r2SCAN run on ordered CdS0.25Te0.75 (R3m, rhombohedral), on the lattice of Hg4STe3 finished: mean distance to the nearest neighbour = 2.739 Å, mean distance from the Cd site to its 4 nearest neighbours = 2.786 Å
r2SCAN run on BiC2Hf4In (P-6m2, hexagonal), on the lattice of Hf4InC2Sb finished: mean distance to the nearest neighbour = 2.470 Å, mean distance from the Bi site to its 12 nearest neighbours = 3.203 Å
PBEsol run on MnFe5Pt2 (I4/mmm), on the lattice of MnFe5Co2 finished: mean distance to the nearest neighbour = 2.421 Å, mean distance from the Pt site to its 8 nearest neighbours = 2.421 Å
r2SCAN run on Ti3NbCN2 (Imm2), on the lattice of Hf3NbCN2 finished: mean distance to the nearest neighbour = 2.157 Å, mean distance from the Ti site to its first shell of neighbours = 2.242 Å
r2SCAN run on MoSiZr (Pnma, orthorhombic), +1.5% biaxial strain in the (001) plane, other dimensions held finished: mean distance to the nearest neighbour = 2.626 Å, shortest distance from Zr to its first shell of neighbours = 2.789 Å, longest distance from Zr to its first shell of neighbours = 3.112 Å
HSE06 run on BeGa2Te4 (I-4, tetragonal), +2% biaxial strain in the (001) plane, other dimensions held finished: mean distance to the nearest neighbour = 2.540 Å, shortest distance from Ga to its first shell of neighbours = 2.648 Å, longest distance from Ga to its first shell of neighbours = 2.667 Å
r2SCAN run on Rh3Ir5 (I-4m2), on the lattice of Rh3Pt5 finished: mean distance to the nearest neighbour = 2.736 Å, mean distance from the Ir site to its 12 nearest neighbours = 2.752 Å
r2SCAN run on ordered Sr0.5Ca0.5Sc2O4 (Amm2, orthorhombic), on the lattice of SrCaY4O8 finished: mean distance to the nearest neighbour = 2.228 Å, mean distance from the Sc site to its 6 nearest neighbours = 2.249 Å